Computed values

* LiC (Immm), ε_biax = +2.4% in the (001) plane, all other strains zero: HSE06@PBE computed band-gap energy 4.68 eV
* Fe4Co (Fmmm), +4.5% shear strain between [100] and [010]: PET-OMat-S (machine-learned potential) energy relative to the unstrained structure 7.699 meV/atom, shearing stress (τ) 4.800 GPa
* Sr2N (R-3m), +2.4% uniaxial strain along [0001]: PW91 density of states within about 0.2 eV of the Fermi energy 0.315 states/eV per atom, ⟨vF⟩ 4.772 10⁵ m/s, energy relative to the unstrained structure 1.929 meV/atom, uniaxial tensile stress (negative in compression) 0.926 GPa
* ZnCd7Te8 (P3m1): PET-OMat-S (machine-learned potential) (remark: without LO-TO splitting) top zone-centre optical mode 169 cm-1
* MoNbTa2P4 (P3m1), (0001)-plane biaxial strain: +3%: LDA (VWN) density of states within about 0.2 eV of the Fermi energy 0.292 states/eV per atom
* AlCoMnTa (F-43m): DFT (r2SCAN) (remark: doubtful: it includes the strain energy of another functional's geometry) ΔHf -0.33 eV/atom
* MnKRbF4 (I4mm), (100)-plane biaxial strain: +3%: DFT (PBE) cell volume per atom 18.8 A^3/atom
* FePTe3, sheet: DFT (LDA) cell length a 6.551 Å, nearest-neighbor distance averaged over all atoms 2.438 Å, geometric thickness (center to center of the outermost atoms) 2.949 Å, shortest P nearest-neighbour distance 2.148 Å, longest P–neighbour distance in the first coordination sphere 2.148 Å
* TlSbI4 (Cmmm): revPBE+D3(BJ) (remark: without LO-TO splitting) top zone-centre optical mode 149 cm-1
* NaCrO2 (C2/m), -1.5% uniaxial strain along [001]: DFT (r2SCAN) total magnetic moment per atom 0.00 μB per atom
* Sn3SiO8 (R-3): MACE-MPA-0 (machine-learned potential) ΔHf -1.88 eV/atom
* Sb2ScAlO6 (C2/m): PET-OMat-S (machine-learned potential) Voigt–Reuss–Hill shear modulus 68.81 GPa, Young's modulus (Voigt–Reuss–Hill average) 172.6 GPa, Hill-averaged Poisson ratio 0.254, polycrystalline longitudinal elastic wave velocity vl 6.271 km/s, transverse elastic wave velocity in the polycrystal 3.601 km/s, Debye temperature ΘD from the average sound velocity 508.1 K
* Fe6TeSe5 (R3), 4 GPa: RPBE (remark: doubtful: the gap is so narrow that the bands may be crossed or inverted) computed direct gap Eg,dir 0.184 eV
* CuAl (Pm-3m): PBE+D3 (remark: doubtful: it includes the strain energy of another functional's geometry) energy relative to the P-1 phase 62.90 meV/atom
* AlGaInP3 (P3m1): DFT (PBEsol) CBM effective mass 0.19 mₑ
* Ga2ZnGeO6 (I4/m): DFT (PBEsol) (remark: doubtful) CBM effective mass 0.99 mₑ